DFT results

| formula | case | method | remark | reaction barrier referenced to the separately adsorbed reactants [eV] |
|---|---|---|---|---|
| conversion of surface-bound cyclo[CCH2CH2CCHCH2CHCH] to cyclo[CCCH2CH2CCHCH2CH] by O adatoms, with OH* as co-product, on Ir(100) | - | RPBE//rev-vdW-DF2 | - | 0.78 |
| reaction Ru(cod)(CO)3* + O* → Ru(cod)(CO)2* + CO2* on Ru(0001) precovered with 7.5 O per nm² | 1.59 nm² cell, cod: 1,5-cyclooctadiene | rev-vdW-DF2 | this method missed its lab check on clean surfaces' barriers; a ligand is bound by another atom than usual; the barrier may be too low, as DFT didn't follow the whole path; DFT didn't follow the whole path | 1.92 |
| surface reaction CH3C(O)2CHC(O)O(ads) + O(ads) → CH3C(O)2CC(O)O(ads) + OH(ads) on Rh(100) | - | RPBE//rev-vdW-DF2 | - | 1.68 |